crystal  theory  remark  uncharged-defect formation energy (μ_Pt from bulk fcc Pt) [eV]
adsorbed Pt atom (Pt_ad) on free-standing monolayer 1T-SnSe$_2$  HSE06 hybrid DFT  the adatom has sunk in, nearly as a split interstitial; a hybrid suits the metal reservoir poorly; not checked against measurements  0.27